Simulation summary

Crystal & System & Functional & Remark & Result \\
\hline
free-standing (-111) slab of monoclinic (P21/c) Hf$_{0.5}$Zr$_{0.5}$O$_2$ with 6 cation layers & alternating Hf and Zr planes, bare slab, 2 Sc replacing Hf plus 1 O vacancy per 44 Å² in-plane cell, dopants one cation layer below the surface & r2SCAN+rVV10 & not checked against measurements; includes a move of the O vacancy to the surface; the k-mesh can miss a band edge & ionization potential (IP) at the face nearest the dopants 6.14 eV; ionization energy at the surface far from the dopants 6.82 eV; electron affinity of the surface near the dopants 2.26 eV; E$_{vac}$ − E$_{CBM}$ at the far surface 2.94 eV; calculated VBM–CBM gap (counting any surface states) 3.9 eV \\
a free-standing (010) film of 6 cation layers cut from polar orthorhombic (Pmn21) HfO2 & indexed on a 3.4 × 5.1 × 3.8 Å cell, with 2 H2O taken up on each face per 26 Å² cell & r2SCAN+rVV10 & not checked against measurements; sensitive to the arrangement of H; the k-mesh can miss a band edge & mean ionization potential (IP) of the top and bottom surfaces 6.49 eV; electron affinity averaged over both surfaces 1.67 eV; calculated VBM–CBM gap (counting any surface states) 4.8 eV \\
a free-standing (101) film of 6 cation layers cut from tetragonal (P42/nmc) HfO2 & indexed on a 3.6 × 3.6 × 5.2 Å cell, with 2 H2O taken up on each face, doped with 2 La for Hf and 1 O vacancy per 45 Å² cell, dopants in the outermost cation layer at the face with the lower vacuum level before doping & one-shot HSE06 on r2SCAN+rVV10 orbitals and geometries & not checked against measurements; includes the doped film's leaving its phase; includes a lasting rearrangement of the host; sensitive to the arrangement of H; the k-mesh can miss a band edge & surface ionization energy, face with the higher undoped-film vacuum level 7.72 eV; IE at the face with the lower vacuum level in the undoped film 5.25 eV; E$_A$ at the face with the higher vacuum level prior to doping 3.05 eV; EA of the face with the lower vacuum level before doping 0.58 eV; calculated VBM–CBM gap (counting any surface states) 4.7 eV \\
vacuum-separated Hf$_{0.5}$Zr$_{0.5}$O$_2$ (101) slab containing 2 cation planes and constructed from the tetragonal structure (space group P42/nmc) & hkl for a 3.6 × 3.6 × 5.2 Å cell, Hf/Zr planes alternating, 4 × (O → 2 F) per face per 45 Å² & HSE06 on r2SCAN+rVV10 geometries & not checked against measurements; the film left that phase as it relaxed, and what it became depends on the search; the k-mesh can miss a band edge & ionization energy (IE) on the side with the higher vacuum energy 10.70 eV; ionization energy of the surface with the lower vacuum level 10.66 eV; electron affinity (EA) at the higher-vacuum-level face 4.19 eV; lower-vacuum-level-side electron affinity 4.15 eV \\